Computed values

SiSe2 in No. 164 by r2SCAN+rVV10 → shear modulus 27 GPa, Young's modulus 67 GPa
LuNiAg in Cmcm by r²SCAN → shear modulus 35 GPa, Young's modulus 93 GPa
CuCrO4 in No. 2 by r2SCAN+U+rVV10 → shear modulus 26 GPa, Young's modulus 62 GPa
GaB4As5 in No. 119 by r2SCAN+rVV10 → shear modulus 105 GPa, Young's modulus 245 GPa
SrYSi2Te6 in No. 146 by r2SCAN+rVV10 → shear modulus 6 GPa, Young's modulus 16 GPa
hexagonal Mg2Ni in P6222 by r²SCAN → shear modulus 31 GPa, Young's modulus 81 GPa
Y2FeTiO6 in P21/c by r²SCAN → shear modulus 77 GPa, Young's modulus 203 GPa
4H-SiC in P63mc by r²SCAN → shear modulus 202 GPa, Young's modulus 468 GPa [measured: Young's modulus 480 GPa (4H, single crystal, 298 K, p-type layer, doubly-clamped beams, resonant beam frequency); SiC (phase not stated): shear modulus 190 GPa (typical value)]
Ti2V2AlC3 in P63/mmc by r²SCAN → shear modulus 164 GPa, Young's modulus 390 GPa
Nb4Al4Si7C14 in No. 156 by r²SCAN → shear modulus 178 GPa, Young's modulus 424 GPa
HfTi2N3 in No. 194 by r²SCAN → shear modulus 186 GPa, Young's modulus 457 GPa
Sc3CSb in No. 221 by r2SCAN+rVV10 → shear modulus 82 GPa, Young's modulus 197 GPa
Sc5Ti4N7 in No. 12 by r²SCAN → shear modulus 141 GPa, Young's modulus 340 GPa
VBO4 in No. 218 by r2SCAN+U → shear modulus 13 GPa, Young's modulus 29 GPa
Be3Al2C3 in No. 8 by r²SCAN → shear modulus 145 GPa, Young's modulus 341 GPa
Ti3Cu2O in No. 213 by r²SCAN → shear modulus 91 GPa, Young's modulus 229 GPa
CaFeMoSb2(PO4)6 in No. 146 by r2SCAN+U → shear modulus 51 GPa, Young's modulus 123 GPa
Ti4Au8N3 in No. 164 by r²SCAN → shear modulus 50 GPa, Young's modulus 137 GPa
MgIr2Al in P4/mmm by r²SCAN → shear modulus 117 GPa, Young's modulus 293 GPa
Cu12Cd6Sn5MoTe17Se6Br in No. 1 by r2SCAN+rVV10 → shear modulus 19 GPa, Young's modulus 50 GPa
Mg4Ti15ReN20 in No. 83 by r²SCAN → shear modulus 196 GPa, Young's modulus 475 GPa
β-SO3 by r²SCAN → shear modulus 7 GPa, Young's modulus 16 GPa
Cr2TiO8 in No. 198 by r2SCAN+rVV10 → shear modulus 28 GPa, Young's modulus 76 GPa
NbS2Cl2 in C2/m by r2SCAN+D4 → shear modulus 17 GPa, Young's modulus 42 GPa
Ba8Sr8Ca7GdBiMo7O48 in P1 by r²SCAN → shear modulus 58 GPa, Young's modulus 150 GPa
Na3CdOF3 in No. 123 by r2SCAN+rVV10 → shear modulus 42 GPa, Young's modulus 107 GPa
YCuS2 in No. 62 by r²SCAN → shear modulus 32 GPa, Young's modulus 84 GPa
NiZn2 in No. 62 by r²SCAN → shear modulus 36 GPa, Young's modulus 100 GPa
HfIn2SiTe in No. 129 by r2SCAN+rVV10 → shear modulus 35 GPa, Young's modulus 87 GPa
In2Ti3N4 in No. 164 by LDA → shear modulus 78 GPa, Young's modulus 200 GPa
LiMoO2(AsO4) in Pna21 by r2SCAN+rVV10 → shear modulus 55 GPa, Young's modulus 135 GPa
Pd30Rh6Te23 in No. 1 by r²SCAN → shear modulus 29 GPa, Young's modulus 78 GPa